DFT results

crystal & case & theory & remark & Cl 2p3/2 binding energy shift relative to Cl bonded to H in gas-phase HCl [eV] \\
\hline
hydroxylated monoclinic HfO2(-111), with 2.3 terminal OH and 2.3 bridging OH per nm² & Cl atom (in Cl4W; bonded to W) of the adsorbed product of the step O-H* + WCl5 → O-WCl4* + HCl, coverage 0.76 per nm² & PBEsol ΔSCF on r²SCAN+rVV10 geometries & not checked against measurements; the product may have lower forms & -3.90 \\